Q: What does PBEsol + Boltzmann transport with a constant mean free path give for Nb3Te (space group Pm-3n) (after r2SCAN structural relaxation) (remark: not checked against measurements)?
A: The Δρ⊥/ρ0 (orbital, averaged over three axes, Bλ = 100 T·nm) is 1.8 %, the Δρ⊥/ρ0 (orbital, averaged over three axes, Bλ = 1000 T·nm) is 38 %, the three-axis-averaged longitudinal orbital magnetoresistance at Bλ = 100 T·nm is 0.36 % and the three-axis-averaged longitudinal orbital magnetoresistance at Bλ = 1000 T·nm is 4.9 %.

Q: What does r2SCAN + Boltzmann transport with a constant mean free path give for ZrNbP (space group Pnma) (r2SCAN-optimized geometry with lattice parameters b < a < c) (remark: not checked against measurements)?
A: The Δρ⊥/ρ0 (orbital, averaged over three axes, Bλ = 100 T·nm) is 3.5 %, the Δρ⊥/ρ0 (orbital, averaged over three axes, Bλ = 1000 T·nm) is 91 %, the three-axis-averaged longitudinal orbital magnetoresistance at Bλ = 100 T·nm is 1.4 % and the three-axis-averaged longitudinal orbital magnetoresistance at Bλ = 1000 T·nm is 24 %.

Q: What does LAK + Boltzmann transport with a constant mean free path give for Hf3Si2 (space group P4/mbm) (r2SCAN structure) (remark: not checked against measurements)?
A: The Δρ⊥/ρ0 (orbital, averaged over three axes, Bλ = 100 T·nm) is 0.85 %, the Δρ⊥/ρ0 (orbital, averaged over three axes, Bλ = 1000 T·nm) is 29 %, the three-axis-averaged longitudinal orbital magnetoresistance at Bλ = 100 T·nm is 0.56 % and the three-axis-averaged longitudinal orbital magnetoresistance at Bλ = 1000 T·nm is 10 %.

Task: estimate the LAK + Boltzmann transport with a constant mean free path result for B2 ScAg (space group Pm-3m) (after r2SCAN structural relaxation) (remark: not checked against measurements).
Answer: Δρ⊥/ρ0 (orbital, averaged over three axes, Bλ = 100 T·nm) 1.0 %, Δρ⊥/ρ0 (orbital, averaged over three axes, Bλ = 1000 T·nm) 21 %, three-axis-averaged longitudinal orbital magnetoresistance at Bλ = 100 T·nm 0.28 % and three-axis-averaged longitudinal orbital magnetoresistance at Bλ = 1000 T·nm 5.5 %

Task: estimate the r2SCAN + Boltzmann transport with a constant mean free path result for Zr2Ni7 (space group C2/m) (r2SCAN cell and atomic positions, with b > c > a) (remark: not checked against measurements).
Answer: Δρ⊥/ρ0 (orbital, averaged over three axes, Bλ = 100 T·nm) 2.6 %, Δρ⊥/ρ0 (orbital, averaged over three axes, Bλ = 1000 T·nm) 61 %, three-axis-averaged longitudinal orbital magnetoresistance at Bλ = 100 T·nm 1.2 % and three-axis-averaged longitudinal orbital magnetoresistance at Bλ = 1000 T·nm 22 %

Q: What does LAK + Boltzmann transport with a constant mean free path give for Sc5Pd4Si6 (space group Immm) (structure optimized with r2SCAN, axes chosen so that c > b > a) (remark: not checked against measurements)?
A: The Δρ⊥/ρ0 (orbital, averaged over three axes, Bλ = 100 T·nm) is 3.8 %, the Δρ⊥/ρ0 (orbital, averaged over three axes, Bλ = 1000 T·nm) is 85 %, the three-axis-averaged longitudinal orbital magnetoresistance at Bλ = 100 T·nm is 1.9 % and the three-axis-averaged longitudinal orbital magnetoresistance at Bλ = 1000 T·nm is 33 %.

Task: estimate the r2SCAN with spin–orbit coupling + Boltzmann transport with a constant mean free path result for Mo2OsB2 (space group Pnnm) (r2SCAN-relaxed structure, c < a < b) (remark: not checked against measurements).
Answer: Δρ⊥/ρ0 (orbital, averaged over three axes, Bλ = 100 T·nm) 4.0 %, Δρ⊥/ρ0 (orbital, averaged over three axes, Bλ = 1000 T·nm) 88 %, three-axis-averaged longitudinal orbital magnetoresistance at Bλ = 100 T·nm 1.5 % and three-axis-averaged longitudinal orbital magnetoresistance at Bλ = 1000 T·nm 23 %

Q: What does HSE06 + Boltzmann transport with a constant mean free path give for LaOs2Si2 (space group I4/mmm) (after r2SCAN structural relaxation) (remark: not checked against measurements)?
A: The Δρ⊥/ρ0 (orbital, averaged over three axes, Bλ = 100 T·nm) is 0.56 %, the Δρ⊥/ρ0 (orbital, averaged over three axes, Bλ = 1000 T·nm) is 19 %, the three-axis-averaged longitudinal orbital magnetoresistance at Bλ = 100 T·nm is 0.15 % and the three-axis-averaged longitudinal orbital magnetoresistance at Bλ = 1000 T·nm is 3.3 %.

Task: estimate the HSE06 + Boltzmann transport with a constant mean free path result for D022 TaPd3 (after r2SCAN structural relaxation) (remark: not checked against measurements).
Answer: Δρ⊥/ρ0 (orbital, averaged over three axes, Bλ = 100 T·nm) 0.26 %, Δρ⊥/ρ0 (orbital, averaged over three axes, Bλ = 1000 T·nm) 15 %, three-axis-averaged longitudinal orbital magnetoresistance at Bλ = 100 T·nm 0.18 % and three-axis-averaged longitudinal orbital magnetoresistance at Bλ = 1000 T·nm 12 %

Task: estimate the PBEsol + Boltzmann transport with a constant mean free path result for bcc Li (after r2SCAN structural relaxation) (remark: not checked against measurements).
Answer: Δρ⊥/ρ0 (orbital, averaged over three axes, Bλ = 100 T·nm) 0.002 %, Δρ⊥/ρ0 (orbital, averaged over three axes, Bλ = 1000 T·nm) 0.13 %, three-axis-averaged longitudinal orbital magnetoresistance at Bλ = 100 T·nm 0.001 % and three-axis-averaged longitudinal orbital magnetoresistance at Bλ = 1000 T·nm 0.10 %

Task: estimate the PBEsol + Boltzmann transport with a constant mean free path result for YPdIn (space group P-62m) (after r2SCAN structural relaxation) (remark: not checked against measurements).
Answer: Δρ⊥/ρ0 (orbital, averaged over three axes, Bλ = 100 T·nm) 3.3 %, Δρ⊥/ρ0 (orbital, averaged over three axes, Bλ = 1000 T·nm) 61 %, three-axis-averaged longitudinal orbital magnetoresistance at Bλ = 100 T·nm 1.5 % and three-axis-averaged longitudinal orbital magnetoresistance at Bλ = 1000 T·nm 21 %

Q: What does r2SCAN + Boltzmann transport with a constant mean free path give for BaPt4Ge12 (space group Im-3) (after r2SCAN structural relaxation) (remark: not checked against measurements)?
A: The Δρ⊥/ρ0 (orbital, averaged over three axes, Bλ = 100 T·nm) is 5.4 %, the Δρ⊥/ρ0 (orbital, averaged over three axes, Bλ = 1000 T·nm) is 120 %, the three-axis-averaged longitudinal orbital magnetoresistance at Bλ = 100 T·nm is 2.5 % and the three-axis-averaged longitudinal orbital magnetoresistance at Bλ = 1000 T·nm is 35 %.

Q: What does PBEsol + Boltzmann transport with a constant mean free path give for BaOs4Sb12 (space group Im-3) (after r2SCAN structural relaxation) (remark: not checked against measurements)?
A: The Δρ⊥/ρ0 (orbital, averaged over three axes, Bλ = 100 T·nm) is 6.1 %, the Δρ⊥/ρ0 (orbital, averaged over three axes, Bλ = 1000 T·nm) is 110 %, the three-axis-averaged longitudinal orbital magnetoresistance at Bλ = 100 T·nm is 2.5 % and the three-axis-averaged longitudinal orbital magnetoresistance at Bλ = 1000 T·nm is 29 %.

Task: estimate the PBEsol + Boltzmann transport with a constant mean free path result for LiPt3B (space group P-62m) (after r2SCAN structural relaxation) (remark: not checked against measurements).
Answer: Δρ⊥/ρ0 (orbital, averaged over three axes, Bλ = 100 T·nm) 2.5 %, Δρ⊥/ρ0 (orbital, averaged over three axes, Bλ = 1000 T·nm) 67 %, three-axis-averaged longitudinal orbital magnetoresistance at Bλ = 100 T·nm 1.2 % and three-axis-averaged longitudinal orbital magnetoresistance at Bλ = 1000 T·nm 27 %

Q: What does r2SCAN with spin–orbit coupling + Boltzmann transport with a constant mean free path give for HfGe2 (space group Cmcm) (r2SCAN structure, axes c < a < b) (remark: not checked against measurements)?
A: The Δρ⊥/ρ0 (orbital, averaged over three axes, Bλ = 100 T·nm) is 2.8 %, the Δρ⊥/ρ0 (orbital, averaged over three axes, Bλ = 1000 T·nm) is 76 %, the three-axis-averaged longitudinal orbital magnetoresistance at Bλ = 100 T·nm is 1.7 % and the three-axis-averaged longitudinal orbital magnetoresistance at Bλ = 1000 T·nm is 36 %.

Task: estimate the HSE06 + Boltzmann transport with a constant mean free path result for SrAu2In2 (space group Pnma) (r2SCAN-optimized geometry with lattice parameters b < a < c) (remark: not checked against measurements).
Answer: Δρ⊥/ρ0 (orbital, averaged over three axes, Bλ = 100 T·nm) 5.6 %, Δρ⊥/ρ0 (orbital, averaged over three axes, Bλ = 1000 T·nm) 110 %, three-axis-averaged longitudinal orbital magnetoresistance at Bλ = 100 T·nm 2.9 % and three-axis-averaged longitudinal orbital magnetoresistance at Bλ = 1000 T·nm 35 %